DFT results

WNbS2Se2, sheet
functional: revPBE
average DOS within approximately ±0.2 eV of the Fermi level: 0.520 states/eV per atom